{"formula": "ZrSSe", "sg": "P3m1, #156", "case": "neutral point defect v_{Se}, 27-atom cell", "xc": "rev-vdW-DF2", "average displacement of first-nearest-neighbor atoms away from the defect site [angstrom]": 0.305, "maximum atomic displacement in the host lattice [angstrom]": 0.305}